Simulation summary

Calculations on an O dangling bond (backed by one Si) with added F near the interface of SiO2 on the polar faces of 4H-SiC (3.3 Å from interface 1 on the amorphous SiO2 side, Si-face (0001) 4H-SiC/SiO2 interface) with DFT (r2SCAN) (remark: one site in one model; a lower structure may be missing; the passivant doesn't stay bonded at the defect; the defect moves or rebonds away from this site; its depth differs with its charge; the same calculation in HSE06 missed its lab check) yield a thermodynamic charge-state transition energy (-1/-2) measured from the valence band top of 4H-SiC of 2.54 eV.